Calculated properties

Q: What does DFT (r2SCAN) give for AgCuAl₂ (R3m) (remark: doubtful)?
A: The mean Fermi velocity ⟨vF⟩ is 7.900 10⁵ m/s.